{"formula": "Si3C2S2", "sg": "P-4m2", "xc": "r²SCAN+rVV10", "shear modulus of elasticity [GPa]": 47, "elastic modulus [GPa]": 114}
{"formula": "Mo2PtN", "sg": "P63/mmc", "xc": "DFT-r2SCAN", "shear modulus of elasticity [GPa]": 102, "elastic modulus [GPa]": 274}
{"formula": "GaVO4", "sg": "P-1", "xc": "r²SCAN+U", "shear modulus of elasticity [GPa]": 49, "elastic modulus [GPa]": 128}
{"formula": "Li4GaAl3O8", "sg": "R-3m", "xc": "DFT-r2SCAN", "shear modulus of elasticity [GPa]": 107, "elastic modulus [GPa]": 259}
{"formula": "AgZn2(AsO4)2", "sg": "P-1", "xc": "DFT-r2SCAN", "shear modulus of elasticity [GPa]": 36, "elastic modulus [GPa]": 93}
{"formula": "Ra2Bi2O7", "sg": "Imma", "xc": "r²SCAN+rVV10", "shear modulus of elasticity [GPa]": 53, "elastic modulus [GPa]": 138}
{"formula": "LaNi2Ga", "sg": "Pmma", "xc": "DFT-r2SCAN", "shear modulus of elasticity [GPa]": 38, "elastic modulus [GPa]": 98}
{"formula": "Rh2O3(II)-type Cr2O3", "xc": "DFT-r2SCAN", "shear modulus of elasticity [GPa]": 124, "elastic modulus [GPa]": 317, "experiment": "Cr2O3 (R-3c): Young's modulus = 276 GPa (probably elevated); Cr2O3 (α-alumina structure, R-3c): shear modulus = 130 GPa (polycrystal, 300 K)"}
{"formula": "Nb2Ge", "sg": "Pnma", "xc": "DFT-r2SCAN", "shear modulus of elasticity [GPa]": 101, "elastic modulus [GPa]": 256}
{"formula": "Ni2GaSi", "sg": "P21/m", "xc": "DFT-PBEsol", "shear modulus of elasticity [GPa]": 65, "elastic modulus [GPa]": 171}
{"formula": "ordered Hf0.75Ti0.25O2", "sg": "P-1", "xc": "DFT-r2SCAN", "shear modulus of elasticity [GPa]": 89, "elastic modulus [GPa]": 231}
{"formula": "Hf2TiO6", "sg": "C2/c", "xc": "r²SCAN+U", "shear modulus of elasticity [GPa]": 97, "elastic modulus [GPa]": 257}
{"formula": "BaPbCdF6", "sg": "P3m1", "xc": "r²SCAN+U", "shear modulus of elasticity [GPa]": 20, "elastic modulus [GPa]": 55}
{"formula": "K2PtAg3", "sg": "P63/mmc", "xc": "r²SCAN+rVV10", "shear modulus of elasticity [GPa]": 26, "elastic modulus [GPa]": 67}
{"formula": "Eu2Mn5Al12", "sg": "R-3m", "xc": "DFT-r2SCAN", "shear modulus of elasticity [GPa]": 61, "elastic modulus [GPa]": 147}
{"formula": "GdAg24AlRh6F48", "sg": "P1", "xc": "DFT-r2SCAN", "shear modulus of elasticity [GPa]": 10, "elastic modulus [GPa]": 29}
{"formula": "Ni4TlPb4Bi8", "sg": "Pm", "xc": "DFT-r2SCAN", "shear modulus of elasticity [GPa]": 6, "elastic modulus [GPa]": 16}
{"formula": "CaLaCu4", "sg": "Imm2", "xc": "DFT-r2SCAN", "shear modulus of elasticity [GPa]": 21, "elastic modulus [GPa]": 58}
{"formula": "Si4B4O7N4H2", "sg": "C2", "xc": "DFT-r2SCAN", "shear modulus of elasticity [GPa]": 32, "elastic modulus [GPa]": 80}
{"formula": "ThPt3", "sg": "P63/mmc", "xc": "DFT-r2SCAN", "shear modulus of elasticity [GPa]": 44, "elastic modulus [GPa]": 122}
{"formula": "Mn3In3TiSbO12", "sg": "P213", "xc": "r²SCAN+U", "shear modulus of elasticity [GPa]": 65, "elastic modulus [GPa]": 171}
{"formula": "ZrMnAl", "sg": "Cmcm", "xc": "DFT-r2SCAN", "shear modulus of elasticity [GPa]": 85, "elastic modulus [GPa]": 199}
{"formula": "BaMg2N2", "sg": "P-3m1", "xc": "DFT-r2SCAN", "shear modulus of elasticity [GPa]": 63, "elastic modulus [GPa]": 154}
{"formula": "CaLu2ZrSeS5", "sg": "Cm", "xc": "DFT-r2SCAN", "shear modulus of elasticity [GPa]": 30, "elastic modulus [GPa]": 74}
{"formula": "TaNbO5", "sg": "Cc", "xc": "r²SCAN+rVV10", "shear modulus of elasticity [GPa]": 72, "elastic modulus [GPa]": 183}
{"formula": "NaNi2AlO6", "sg": "P1", "xc": "r²SCAN+U+rVV10", "shear modulus of elasticity [GPa]": 45, "elastic modulus [GPa]": 111}
{"formula": "ZnSb2O6", "sg": "P42/mnm", "xc": "DFT-r2SCAN", "shear modulus of elasticity [GPa]": 96, "elastic modulus [GPa]": 248}
{"formula": "ScNbMnAl3", "sg": "P63mc", "xc": "DFT-r2SCAN", "shear modulus of elasticity [GPa]": 89, "elastic modulus [GPa]": 212}
{"formula": "MgHf3C2N2", "sg": "R-3m", "xc": "DFT-r2SCAN", "shear modulus of elasticity [GPa]": 161, "elastic modulus [GPa]": 388}
{"formula": "Li2PbCd21Se24", "sg": "R3", "xc": "r²SCAN+rVV10", "shear modulus of elasticity [GPa]": 13, "elastic modulus [GPa]": 36}
{"formula": "CaSc2O4", "sg": "Fd-3m", "xc": "DFT-r2SCAN", "shear modulus of elasticity [GPa]": 52, "elastic modulus [GPa]": 139}
{"formula": "CaPd9Hg2", "sg": "I4/mmm", "xc": "DFT-r2SCAN", "shear modulus of elasticity [GPa]": 31, "elastic modulus [GPa]": 87}